Simulation summary

crystal & space group & functional & calculated energy band gap [eV] \\
\hline
orthorhombic InCaF₅ & Immm & HSE06 & 7.36 \\